DFT results

Compound  Space group  System  Functional  Remark  Result
trigonal InGa2SbBi2  P3m1  -  AM05  -  density of states within about 0.2 eV of the Fermi level 0.072 states/eV per atom
ZrPtSi2  Pmn21  -  LDA  -  density of states within about 0.2 eV of the Fermi level 0.280 states/eV per atom
orthorhombic Bi2TiAlO6  Amm2  +2% uniaxial deformation along [010]  LDA  -  density of states within about 0.2 eV of the Fermi level 0.409 states/eV per atom; largest spin moment on one atom 0.000 μB
cubic Mg3Pd3As4  P-43m  +1.6% strain along [111], no Poisson relaxation  PBE  -  density of states within about 0.2 eV of the Fermi level 0.538 states/eV per atom
rhombohedral bismuth  R-3m  -  PBEsol  doubtful: the k-mesh, or the interpolation on it, may be too coarse  density of states within about 0.2 eV of the Fermi level 0.060 states/eV per atom
orthorhombic indium antimonide (InSb)  Pmmn  -2.25% strain along [100], no Poisson relaxation  PBE+D3(BJ)  -  density of states within about 0.2 eV of the Fermi level 0.402 states/eV per atom; mean Fermi velocity 10.68 10⁵ m/s
rhombohedral CoNiO2  R-3m  -  revPBE  -  density of states within about 0.2 eV of the Fermi level 0.652 states/eV per atom; mean Fermi velocity 1.286 10⁵ m/s; spin polarisation near the Fermi level -99.97 %; largest spin moment on one atom 2.388 μB
tetragonal TiCoNiSi6  I4mm  -  TPSS  doubtful: the k-mesh, or the interpolation on it, may be too coarse  density of states within about 0.2 eV of the Fermi level 0.342 states/eV per atom
tetragonal Hf2RuNi  P4/mmm  under biaxial strain of -1% in the (001) plane  LDA+SOC  doubtful: the k-mesh, or the interpolation on it, may be too coarse  density of states within about 0.2 eV of the Fermi level 0.719 states/eV per atom
monoclinic HfMo3N4  P2/m  -  MS2  -  density of states within about 0.2 eV of the Fermi level 0.439 states/eV per atom
TaInSe2  P-6m2  -  PBE  -  density of states within about 0.2 eV of the Fermi level 0.387 states/eV per atom; mean Fermi velocity 4.485 10⁵ m/s
orthorhombic Sc2ZrAs2Se2  Pmmm  under biaxial strain of -1% in the (001) plane  LDA  -  density of states within about 0.2 eV of the Fermi level 0.373 states/eV per atom; energy relative to the unstrained cell 3.643 meV/atom; mean in-plane stress, positive in tension -2.698 GPa
rhombohedral DyY  R-3m  -  LDA  -  density of states within about 0.2 eV of the Fermi level 5.718 states/eV per atom; mean Fermi velocity 0.812 10⁵ m/s; spin polarisation near the Fermi level -76.16 %; largest spin moment on one atom 4.616 μB; energy relative to the P-6m2 structure 3.91 meV/atom
SnPb  Fm-3m  -  PBEsol  -  density of states within about 0.2 eV of the Fermi level 0.584 states/eV per atom
AuGa3  Pm-3n  at 10 GPa  PBE  doubtful  density of states within about 0.2 eV of the Fermi level 0.383 states/eV per atom
rhombohedral Pd4Al3Si  R3  -  PBE  -  density of states within about 0.2 eV of the Fermi level 0.207 states/eV per atom
hexagonal Au4In  P-6m2  -  PBEsol  -  density of states within about 0.2 eV of the Fermi level 0.287 states/eV per atom
FeRh2Pd  P4mm  on the lattice of FeCo2Pd  TPSS  -  density of states within about 0.2 eV of the Fermi level 1.177 states/eV per atom; mean Fermi velocity 3.273 10⁵ m/s; spin polarisation near the Fermi level -5.61 %; largest spin moment on one atom 2.560 μB
orthorhombic PtAuGe2  Pnnm  -  PBE  -  density of states within about 0.2 eV of the Fermi level 0.362 states/eV per atom
cubic LiGa3  Pm-3m  same cell size and shape as LiAl3  PBEsol  -  density of states within about 0.2 eV of the Fermi level 0.341 states/eV per atom
InGa3N3Sb  Pmm2  -  PBE  -  density of states within about 0.2 eV of the Fermi level 0.136 states/eV per atom
rhombohedral NiCu5Al2  R-3m  under biaxial strain of -1% in the (11-20) plane  WC  -  density of states within about 0.2 eV of the Fermi level 0.309 states/eV per atom; energy relative to the unstrained cell 2.513 meV/atom; mean in-plane stress, positive in tension -3.534 GPa
hexagonal InAlSe3  P63/mmc  -  PBE  doubtful  density of states within about 0.2 eV of the Fermi level 0.017 states/eV per atom
tetragonal ZrAl8  I4/mmm  same cell size and shape as ZrGa8  LDA  -  density of states within about 0.2 eV of the Fermi level 0.494 states/eV per atom